Computed values

We ran RPBE//rev-vdW-DF2 on the reaction Ru(PhEt)(chd)* → Ru(cyclo[C(CH2CH2)CHCHCHCHCH])(chd)* + H* on Ru(10-15) (PhEt: ethylbenzene, chd: 1,3-cyclohexadiene) and found that its E<sub>TS</sub> − E(gas-phase reactant) is -1.80 eV.

We ran scalar-relativistic r2SCAN on a neutral N atom interacting with a neutral Ni atom in vacuum (lowest electronic state found, spin-unrestricted) and found that its net number of unpaired electrons at 0.4 Å is 1, its net number of unpaired electrons at 0.45 Å is 3, its net number of unpaired electrons at 0.5 Å is 3, its net number of unpaired electrons at 0.6 Å is 3, its net number of unpaired electrons at 0.7 Å is 3 and its net number of unpaired electrons at 0.8 Å is 3.

We ran HSE06 ΔSCF on r2SCAN geometries on a metal with a share of the trapped electrons at interstitial H (charge -1; with two electrons trapped on metals) in reduced-density amorphous InGaZnO<sub>4</sub> (ρ = 5.53 g cm⁻³) (remark: not checked against measurements; a learned potential made the glass; some sites may ionize in a larger cell; most sites include a lasting rearrangement of the glass; most sites are probably less stable than at charge +1) and found that its site-to-site variation (1σ) in the Ga 2p core-level shift across the 7 sites where the atom in question is Ga is 0.42 eV.

We ran PW6B95-D3(BJ)//ωB97X-D3(BJ) on the gas-phase reaction Mo(MeCp)(CO)(NO) + SiH3OH → MoH(OSiH3)(MeCp)(CO)(NO) (second reactant: a molecular model of a lone silanol, in its smallest model; surface modeled: silica) (remark: not checked against measurements) and found that its Δ‡H at 298 K (singlet PES, referenced to separated reactants) is -19.1 kJ mol⁻¹.

When an O atom (bonded to 3 In and 1 Zn at 2.02 to 2.45 Å) in amorphous indium zinc oxide with an atomic In:Zn ratio of 1:3 (defect-free, quenched sample 1) is calculated with HSE06 on r2SCAN geometries (remark: such values missed their lab check; a learned potential made the glass), the C_Q(¹⁷O) is 4.32 MHz.

We ran r2SCAN+rVV10 on a freestanding (101)-oriented HfO<sub>2</sub> thin film 6 cation layers thick, cut from the ferroelectric orthorhombic Pca2_1 phase (polar axis c, with 3 H2O taken up on each face and 1 × (H⁺ taken off on the positive face and H⁺ added on the negative face) per 36 Å² cell) (remark: not checked against measurements) and found that its surface energy γ (mean of both faces, relative to the crystal and free H2O at 0 K) is -0.1 J m-2, its ΔE vs. bulk m-phase (P21/c) and free H<sub>2</sub>O at 0 K is 9.4 meV per cation, its energy of the parent bulk crystal relative to the bulk monoclinic (P21/c) phase is 44.8 meV per cation and its total adsorption energy E<sub>ads</sub> of H<sub>2</sub>O per cell, referenced to the clean film (negative = exothermic) is -11.073 eV.

When the reaction Sc(cyclo[CCHCHCHCH])* → Sc* + cyclo[CCHCHCHCH]* on Al/Sc-terminated Al3Sc(111) precovered with 10.3 N per nm² (1.16 nm² cell) is calculated with RPBE//rev-vdW-DF2 (remark: the barrier may be far too high, as the path may not begin at the reactant's lowest pose; the saddle has no imaginary mode on a rigid slab; the surface itself rearranges; the layer rearranges into a higher form than its reference, and a lower one may exist; may include a further rebuilding of the surface), the TS energy shift, covered minus clean surface, gas-referenced is -2.57 eV.

We ran PBE0-D3(BJ)//ωB97X-D3(BJ) on the reaction Mo(CO)3(PH3)(g) → Mo(CO)3(g) + PH3(g) (remark: not checked against measurements) and found that its bond dissociation energy D_0 is 1.34 eV.

We ran r2SCAN meta-GGA on N on O's site next to interstitial H in Si2N2O (Cmc21) (charge 0, Cs symmetry, local vibrational mode: the 2nd highest of 2, a bend or wag of H across its bond to N) (remark: may lie within the host's longitudinal optical band) and found that its ω<sub>harm</sub> is 1246 cm^-1 and its harmonic LVM frequency (defect nitrogen as ¹⁵N instead of ¹⁴N) is 1237 cm^-1.

We ran PBEsol ΔSCF on r2SCAN+rVV10 geometries on an I atom (bonded to 3 W of the surface) of reacted EtI (split into C2H5 (on W) and I (on W)) on W(110) (clean surface) (coverage 0.88 per nm²) (remark: not checked against measurements; other products may be lower) and found that its core-level I 3d5/2 binding-energy shift (relative to I bonded to C in gaseous EtI, after adding the adsorbate-free surface's work function) is -1.22 eV.

We ran r2SCAN+rVV10 on SiH<sub>2</sub>I<sub>2</sub> on Mo(110) precovered with 0.5 ML O in threefold hollow sites, (2×1) cell (coverage 0.89 per nm², intact) (remark: at best metastable, as a reacted form is lower in r2SCAN+rVV10) and found that its shortest interfacial I-Mo bond, adsorbate I to substrate Mo is 3.11 angstrom, its maximum change in I–Si bond length upon adsorption is 0.045 angstrom and its maximum change in Si–H bond length upon adsorption is -0.004 angstrom.

When a pair made of a boron-for-silicon substitution and a copper interstitial (B<sub>Si</sub>–Cu<sub>i</sub>) in alpha-quartz silica (in its lowest form at each charge) is calculated with HSE06 hybrid DFT (remark: not checked against measurements), the lowest principal value of the force dipole tensor at defect charge q = 0 (positive when it dilates the crystal) is -3.3 eV, the P<sub>2</sub> (q = 0), elastic dipole tensor eigenvalue with P<sub>1</sub> ≤ P<sub>2</sub> ≤ P<sub>3</sub> (positive for expansion) is -2.2 eV and the P<sub>1</sub> in the 0 charge state (elastic dipole principal values ordered P<sub>1</sub> ≥ P<sub>2</sub> ≥ P<sub>3</sub>, positive for dilatation of the crystal) is 1.9 eV.